First-principles data

MoSeTe [P63mc], +1.6% biaxial strain in the (0001) plane by PET-OMat-S+D3(BJ) (machine-learned potential) → E_strained − E_unstrained 6.352 meV/atom, average in-plane stress (tensile positive) 2.840 GPa
AsIn3PSb [#8], +2.25% isotropic strain within the (001) plane by PET-MAD-S 1.6 (machine-learned potential) → E_strained − E_unstrained 7.479 meV/atom, average in-plane stress (tensile positive) 1.788 GPa
CIY, 2D form, +2.25% uniaxial strain along the shortest lattice vector, other dimensions fixed by PET-OMat-S (machine-learned potential) → E_strained − E_unstrained 3.405 meV/atom, uniaxial stress (tension positive) 1.998 N/m
marcasite-type FeSe2 [Pnnm], +2.4% uniaxial strain along [010], other dimensions held by PET-OMat-S (machine-learned potential) → E_strained − E_unstrained 7.980 meV/atom, uniaxial stress (tension positive) 6.783 GPa
GeN4Si2 [#9], [001] axis strained by -3%, remaining dimensions unchanged by MACE-MPA-0 (machine-learned potential) → E_strained − E_unstrained 14.40 meV/atom, uniaxial stress (tension positive) -15.21 GPa
rock salt indium nitride [#225], +2.4% isotropic strain within the (001) plane by PW91 → E_strained − E_unstrained 10.81 meV/atom, average in-plane stress (tensile positive) 5.266 GPa
cubic LaAlO3 [Pm-3m], -1% biaxial strain in the (001) plane by PET-OMat-S (machine-learned potential) → E_strained − E_unstrained 2.586 meV/atom, average in-plane stress (tensile positive) -3.776 GPa
barium zirconium tin oxide Ba4Zr3SnO12 [#123], -1% isotropic strain within the (001) plane by rigid-ion Morse (force field) → E_strained − E_unstrained 3.724 meV/atom, average in-plane stress (tensile positive) -4.188 GPa
GeN4Sn2 [#11], +1% strain applied along the [001] axis by AM05 → E_strained − E_unstrained 0.468 meV/atom, uniaxial stress (tension positive) 0.977 GPa
ordered CsPbCl0.5Br2.5 [#42], -1.6% isotropic strain within the (010) plane by SevenNet-l3i5 (machine-learned potential) → E_strained − E_unstrained 2.171 meV/atom, average in-plane stress (tensile positive) -0.542 GPa
GaAl6As6Sb [R3m], -1.5% biaxial strain in the (0001) plane by PET-OMat-S+D3(BJ) (machine-learned potential) → E_strained − E_unstrained 4.984 meV/atom, average in-plane stress (tensile positive) -2.279 GPa
IGZO [#160], [0001] axis strained by -4.5%, remaining dimensions unchanged by r²SCAN → E_strained − E_unstrained 21.56 meV/atom, uniaxial stress (tension positive) -13.60 GPa
silver diphosphide [#14], -1% isotropic strain within the (001) plane by PET-MAD-S 1.6 (machine-learned potential) → E_strained − E_unstrained 1.144 meV/atom, average in-plane stress (tensile positive) -0.979 GPa
orthorhombic CaCl2 [Pnnm], +2.4% biaxial strain in the (010) plane by PBE → E_strained − E_unstrained 2.301 meV/atom, average in-plane stress (tensile positive) 0.674 GPa
Mn-Os-Pt-Ga compound MnOsPtGa [#160], +3% strain applied along the [0001] axis by PET-OMat-S (machine-learned potential) → E_strained − E_unstrained 9.903 meV/atom, uniaxial stress (tension positive) 7.049 GPa
L12 MnNi3 [#221], biaxially strained by +1% in the (111) plane, cell otherwise fixed by PBE (remark: doubtful: it includes the strain energy of another functional's geometry) → E_strained − E_unstrained -10.51 meV/atom
Ti-Ru-Rh-Al compound Ti2Ru3RhAl2 [#123], +2% isotropic strain within the (001) plane by r²SCAN (remark: doubtful) → E_strained − E_unstrained 14.24 meV/atom
ordered Zn0.25Cd0.75S [#8], +3% strain applied along the [001] axis by Stillinger-Weber (force field) → E_strained − E_unstrained 6.553 meV/atom, uniaxial stress (tension positive) 2.994 GPa
cubic barium titanate, +0.75% isotropic strain within the (110) plane by rigid-ion Morse (force field) → E_strained − E_unstrained 1.536 meV/atom, average in-plane stress (tensile positive) 2.530 GPa
SnGePb6 [P-42m], -0.75% biaxial strain in the (001) plane by PET-MAD-S 1.6 (machine-learned potential) → E_strained − E_unstrained 0.575 meV/atom, average in-plane stress (tensile positive) -0.314 GPa
MgSnSeTe [P4/mmm], -1.5% uniaxial strain along [110] by LDA → E_strained − E_unstrained 1.948 meV/atom, uniaxial stress (tension positive) -1.791 GPa
zinc blende beryllium sulfide, -1.5% strain applied along the [001] axis by r²SCAN → E_strained − E_unstrained 1.320 meV/atom, uniaxial stress (tension positive) -1.876 GPa
AsBGaN [#187], -1% strain applied along the [11-20] axis by PBE+D3(BJ) → E_strained − E_unstrained 1.698 meV/atom, uniaxial stress (tension positive) -3.372 GPa
AgYO2 [P63/mmc], -1% biaxial strain in the (11-20) plane by PBEsol → E_strained − E_unstrained 2.665 meV/atom, average in-plane stress (tensile positive) -2.507 GPa